1. CoMnFeO3F (Pnma): r2SCAN+U D_calc 4.87 g/cc
2. BaCa2MgSi2O8 (P-3, trigonal): DFT-HSE06 computed bandgap 6.93 eV